- ScIn3S6 (R-3), -0.5% biaxial strain in the (10-10) plane: GGA-PBEsol volume 21.5 Å³ per atom
- Mo3Co3Ru2 (Pmm2): GGA-PBEsol volume 13.2 Å³ per atom
- triiron aluminide (Fm-3m), biaxially strained by -2% in the (111) plane: EAM (force field) volume 12.2 Å³ per atom
- Cu3W13 (Amm2): r2SCAN+SOC volume 15.3 Å³ per atom